Ta2WMoP4 in P-6m2 by HSE06 => density of states within about 0.2 eV of the Fermi level 0.389 states/eV per atom
orthorhombic OsOCl2 in Immm by vdW-DF3-opt2 => density of states within about 0.2 eV of the Fermi level 0.226 states/eV per atom, mean Fermi velocity 7.923 10⁵ m/s
hexagonal NiInBi in P6_3mc by HSE06 => density of states within about 0.2 eV of the Fermi level 0.427 states/eV per atom, shear modulus (Hill average) 24.98 GPa, Young's modulus (Hill average) 66.87 GPa, elastic constant C11 103.3 GPa, elastic constant C12 63.69 GPa, elastic constant C13 46.07 GPa
monoclinic Sn7Ge in Cm by HSE06 => density of states within about 0.2 eV of the Fermi level 0.031 states/eV per atom
cubic VCu3 in Pm-3m by EV93 => density of states within about 0.2 eV of the Fermi level 0.603 states/eV per atom, mean Fermi velocity 3.733 10⁵ m/s, spin polarisation near the Fermi level -13.06 %, largest spin moment on one atom 2.194 μB
tetragonal Ti3MoAl2 in P4/mmm, at the lattice parameters of Ti3MoGa2 by r2SCAN+rVV10 => density of states within about 0.2 eV of the Fermi level 0.604 states/eV per atom
orthorhombic Co3Ga2Ge in Cmmm, shear strain of +3.6% between the [100] and [001] directions by r2SCAN => density of states within about 0.2 eV of the Fermi level 0.349 states/eV per atom, spin polarisation near the Fermi level 24.60 %, largest spin moment on one atom 0.754 μB, energy relative to the unstrained cell 4.560 meV/atom, shear stress 3.425 GPa
orthorhombic Ta3Ir4Cu in Pmmm by r2SCAN+SOC => density of states within about 0.2 eV of the Fermi level 0.780 states/eV per atom
tetragonal Ca2YGa3 in P4/mmm by PBEsol => density of states within about 0.2 eV of the Fermi level 0.429 states/eV per atom, shear modulus (Hill average) 35.50 GPa, Young's modulus (Hill average) 85.94 GPa, elastic constant C11 78.14 GPa, elastic constant C12 36.05 GPa, elastic constant C13 34.81 GPa
cubic Y2CuIn in Fm-3m by r2SCAN => density of states within about 0.2 eV of the Fermi level 0.642 states/eV per atom, mean Fermi velocity 3.127 10⁵ m/s, shear modulus (Hill average) 32.83 GPa, Young's modulus (Hill average) 84.74 GPa, elastic constant C11 100.8 GPa, elastic constant C12 50.84 GPa
trigonal LaAu2AgGa2 in P-3m1 by AM05 => density of states within about 0.2 eV of the Fermi level 0.527 states/eV per atom
tetragonal LaZnSi in P4/nmm, at the lattice parameters of LaZnAl by WC => density of states within about 0.2 eV of the Fermi level 0.875 states/eV per atom